Simulation summary

the gas-phase dissociative ionization e⁻ + CH2FCH=CH2 → CH2FCCH2⁺ + H + 2 e⁻, parent molecule: 3-fluoropropene by ωB97M-V//ωB97X-D3(BJ) -> thermodynamic threshold (T = 0 K) 12.56 eV
the gas-phase dissociative ionization e⁻ + GeH2I2 → GeH2I + I⁺ + 2 e⁻ by CCSD(T)//ωB97X-D3(BJ) (remark: not checked against measurements) -> thermodynamic threshold (T = 0 K) 12.93 eV
H atom elimination upon electron attachment to isolated GaH(OH2) yielding Ga(OH2)⁻ as fragments held weakly together by B2GP-PLYP-D3(BJ)//ωB97X-D3(BJ) (remark: not checked against measurements) -> thermodynamic threshold (T = 0 K) 2.41 eV
gas-phase dissociative ionization e⁻ + CuCl(py) → Cu(py) + Cl⁺ + 2 e⁻, py: pyridine by r2SCAN-D4//ωB97X-D3(BJ) (remark: not checked against measurements) -> thermodynamic threshold (T = 0 K) 18.12 eV
gas-phase dissociative ionization e⁻ + CF3CH=CHF → CF3⁺ + CHF=CH + 2 e⁻, parent molecule: (E)-1,3,3,3-tetrafluoropropene by r2SCAN-D4//ωB97X-D3(BJ) -> thermodynamic threshold (T = 0 K) 13.55 eV
the gas-phase dissociative electron attachment e⁻ + HfCp(OH)2 → HfCp(OH) + OH⁻ by ωB97M-V//ωB97X-D3(BJ) (remark: not checked against measurements; spin-contaminated) -> thermodynamic threshold (T = 0 K) 3.74 eV
the gas-phase dissociative electron attachment e⁻ + AcOH → OAc + H⁻, parent molecule: acetic acid by PBE0-D3(BJ)//ωB97X-D3(BJ) (remark: not checked against measurements) -> thermodynamic threshold (T = 0 K) 3.84 eV
gas-phase dissociative electron attachment e⁻ + YCp3 → YCp2 + Cp⁻ by PBE0-D3(BJ)//ωB97X-D3(BJ) (remark: not checked against measurements) -> thermodynamic threshold (T = 0 K) 2.21 eV
gas-phase dissociative ionization e⁻ + TiCpMe2 → TiCpMe + CH3⁺ + 2 e⁻ by r2SCAN-D4//ωB97X-D3(BJ) (remark: not checked against measurements) -> thermodynamic threshold (T = 0 K) 12.58 eV
gas-phase dissociative electron attachment e⁻ + nPrOH → C2H5⁻ + CH2OH, parent molecule: 1-propanol by ωB97M-V//ωB97X-D3(BJ) (remark: not checked against measurements) -> thermodynamic threshold (T = 0 K) 3.85 eV
gas-phase reaction e + ClNO2 → NO2 + Cl⁺ + 2e by r2SCAN-D4//ωB97X-D3(BJ) (remark: not checked against measurements) -> thermodynamic threshold (T = 0 K) 14.61 eV
gas-phase dissociative ionization e⁻ + Co(allyl)(CO) → Co(allyl)⁺ + CO + 2 e⁻ by r2SCAN-D4//ωB97X-D3(BJ) (remark: not checked against measurements) -> thermodynamic threshold (T = 0 K) 9.01 eV
gas-phase dissociative electron attachment e⁻ + Mg(iPr-amd) → Mg + iPr-amd⁻, iPr-amd: N,N'-diisopropylacetamidinato by B2GP-PLYP-D3(BJ)//ωB97X-D3(BJ) (remark: not checked against measurements) -> thermodynamic threshold (T = 0 K) 0.69 eV
gas-phase dissociative ionization e⁻ + In(vinyl)2 → In(vinyl) + C2H3⁺ + 2 e⁻ by CCSD(T)//ωB97X-D3(BJ) (remark: not checked against measurements) -> thermodynamic threshold (T = 0 K) 9.97 eV
reaction ZnHCl(g) + e⁻ → ZnH⁻(g) + Cl(g) by PBE0-D3(BJ)//ωB97X-D3(BJ) (remark: not checked against measurements) -> thermodynamic threshold (T = 0 K) 3.79 eV
gas-phase dissociative ionization e⁻ + allyl → CH2=C=CH2 + H⁺ + 2 e⁻, parent molecule: allyl radical by r2SCAN-D4//ωB97X-D3(BJ) (remark: not checked against measurements) -> thermodynamic threshold (T = 0 K) 16.18 eV